{"compound": "CuInSiTe₄", "space_group": "I4̄", "method": "HSE", "computed bandgap energy [eV]": 1.75}
{"compound": "Al₂GeTe", "space_group": "I4̄2d", "method": "r²SCAN", "upshift of the highest-wavenumber Raman line at 1% compressive linear strain [cm-1]": 13.1}
{"compound": "CuPS", "space_group": "Pnma", "method": "HSE", "total magnetic moment per atom [μB/atom]": 0.00}
{"compound": "CaBi₃O₆", "space_group": "R3̄", "method": "r²SCAN+rVV10, from the optical spectrum", "Drude plasma energy ħω_p [eV]": 2.74}
{"compound": "Ba₃Sn₂", "space_group": "P4/mbm", "method": "r²SCAN+rVV10", "ΔH_f [eV/atom]": -0.73}
{"compound": "Hf₆NiSn₂", "space_group": "P6̄2m", "method": "r²SCAN", "volumetric mass density [g cm⁻³]": 12.23, "ΔE vs. competing phases [meV per atom]": -44, "energy of cohesion [eV/atom]": 5.90, "total density of states (TDOS) at E_F [per eV per atom]": 0.63}
{"compound": "(221)-oriented ScNi surface", "space_group": "Pm3̄m", "system": "no spin", "method": "r²SCAN", "workfunction [eV]": 3.37}
{"compound": "layered perovskite Sr₂TiO₄", "method": "HSE", "total magnetic moment per atom [μB/atom]": 0.00}
{"compound": "Ti3P-type Nb₃Si", "method": "r²SCAN", "computed bandgap energy [eV]": 0.00, "observed": "band gap 0 eV (Ti3P type, a metal, no gap)"}
{"compound": "(011)-oriented In₃SnI₅ surface", "space_group": "P2₁2₁2₁", "method": "r²SCAN+rVV10", "valence band maximum below the vacuum level [eV]": 5.35}
{"compound": "La2ZnNiO6", "space_group": "R-3", "method": "Meep, on r²SCAN+U with the gap of HSE06", "polarization extinction ratio (PER) of the wire grid at 365 nm [dB]": 28.8, "wire grid polarizer transmission (365 nm) [%]": 65}
{"compound": "HfAg₃", "space_group": "P4/nmm", "method": "r²SCAN", "volumetric mass density [g cm⁻³]": 11.23, "ΔE vs. competing phases [meV per atom]": 36, "energy of cohesion [eV/atom]": 3.76, "total density of states (TDOS) at E_F [per eV per atom]": 0.39}